PBEsol on r²SCAN+rVV10 geometries run on substrate-free HfO2 film 6 cation layers thick, cut parallel to the (-111) plane of the monoclinic P21/c crystal, bare, defects per 44 Å²: 2 La on Hf and 1 V_O, dopant position: cation layer 2 (surface = 1) (remark: the same calculation in r2SCAN+rVV10 missed its lab check; includes a move of the O vacancy to the surface) finished: energy change on moving La from the middle of the film to the given site (negative if favorable) = -0.336 eV per La